Within PBEsol, tetragonal SrAu4Sb4 (I4/m, No. 87) is found to have a cell parameter a of 9.591 angstrom, a lattice parameter c of 5.274 angstrom, a mass density of 9.327 g/cm3 and a mean nearest-neighbour distance of 2.715 angstrom.